DFT results

At the rev-vdW-DF2//r2SCAN+rVV10 level, the reaction O-MoOCl3* + H2O + H2O → O-MoOCl2(OH)* + HCl + H2O (co-reactant's ligand exchange; following O-H* + MoOCl4 → O-MoOCl3* + HCl; the grafted Mo is bonded to one O of the surface) on α-cristobalite SiO2(101) surface with a single-silanol density of 4.9 nm⁻² (surface supercell of 1.63 nm²) (remark: not checked against measurements) shows an adsorption energy of both molecules together, before reaction, negative if bound of -1.42 eV, a net reaction energy including product desorption, from separated reactants to separated products of 0.22 eV and a best-site reaction energy including product desorption, from separated reactants to separated products (best of the sites found) of -0.11 eV. According to HSE06-D3(BJ)//r2SCAN+rVV10, the etch step (*Si)SiI3 + HF(g) + H2O(g) → *SiH + H2O(g) + SiI3F(g) (HF breaking the last Si-Si back bond, with H2O as the proton's relay) on Si(111), with one H on each top Si atom (1.15 nm² cell) (remark: not checked against measurements) has a total binding energy of the two coadsorbed reactants relative to the free molecules and surface (negative if bound) of -0.78 eV, a reaction energy ΔE_r (free reactants → free products) of -0.29 eV, an adsorbed product complex energy with respect to the isolated reactants of -1.02 eV and an energy cost of releasing both volatile products from the surface into the gas phase of 0.73 eV. At the rev-vdW-DF2//r2SCAN+rVV10 level, the etch step (*Ge)2GeF2 + HF(g) + H2O(g) → (*Ge)GeF3 + *GeH + H2O(g) (HF breaking the Ge-Ge back bond, with H2O as the proton's relay; once the site has reacted with 1 HF) on Ge(100)-(2×1), with one H on each dimer atom (1.28 nm² cell) (remark: not checked against measurements) shows a total binding energy of the two coadsorbed reactants relative to the free molecules and surface (negative if bound) of -0.93 eV, a reaction energy ΔE_r (free reactants → free products) of 0.00 eV, an adsorbed product complex energy with respect to the isolated reactants of -0.34 eV and an energy required to desorb the volatile reaction product of 0.34 eV. According to ωB97M-V//r2SCAN+rVV10, the etch step (*Ge)GeF3 + HF(g) + H2O(g) → *GeH + GeF4(g) + H2O(g) (HF breaking the last Ge-Ge back bond, with H2O as the proton's relay; once the site has reacted with 2 HF) on Si0.5Ge0.5(100) (2×1) reconstruction with one H on each atom of the dimers (cell area 1.22 nm²) (remark: not checked against measurements; one random arrangement of the alloy) has a total binding energy of the two co-adsorbed molecules before reaction (negative if bound) of -0.93 eV, a reaction energy ΔE = E(separated products) − E(separated reactants) of 0.42 eV, a final-state energy before desorption, relative to the separated reactants of 0.40 eV and a total desorption energy of both volatile products of 0.02 eV. According to HSE06-D3(BJ)//r2SCAN+rVV10 with a ωB97M-V cluster correction, the etch step (*N)2(*NH)HfF + HF(g) + H2O(g) → (*N)2HfF2···*NH2 + H2O(g) (HF adding across the Hf-N back bond (to *NH), with H2O as the proton's relay; Hf in place of the reacting Si atom; the site also has a dative bond to *NH) on NH2/NH-terminated β-Si3N4(0001) (6.0 NH2/nm², 6.0 NH/nm²) (in-plane cell area of 1.50 nm²) (remark: not checked against measurements) has a total binding energy of the two coadsorbed reactants relative to the free molecules and surface (negative if bound) of -1.23 eV, a reaction energy ΔE_r (free reactants → free products) of -1.65 eV, an adsorbed product complex energy with respect to the isolated reactants of -2.08 eV and an energy required to desorb the volatile reaction product of 0.44 eV. According to HSE06-D3(BJ)//r2SCAN+rVV10, the etch step (*C)2SiF2 + HF(g) + H2O(g) → (*C)SiF3 + *CH + H2O(g) (HF breaking the Si-C back bond, with H2O as the proton's relay; once the site has reacted with 1 HF) on 4H-SiC(0001) surface with each topmost Si atom terminated by one H atom (in-plane cell area of 0.98 nm²) (remark: not checked against measurements; on the hexagonally stacked one of this polytype's two terraces) has a total binding energy of the two coadsorbed reactants relative to the free molecules and surface (negative if bound) of -0.71 eV. At the RPBE//r2SCAN+rVV10 level, the etch step *Zr + *OH + HF(g) + H2O(g) → *Zr-F + H2O(g) + H2O(g) (HF turning OH into H2O, with H2O as the proton's relay) on hydroxylated m-ZrO2(-111) (4.5 bridging OH nm⁻²) (cell area 1.33 nm²) (remark: not checked against measurements) shows a total binding energy of the two co-adsorbed molecules before reaction (negative if bound) of -1.04 eV, a reaction energy ΔE = E(separated products) − E(separated reactants) of -0.70 eV, a final-state energy before desorption, relative to the separated reactants of -1.61 eV and a total desorption energy of both volatile products of 0.91 eV.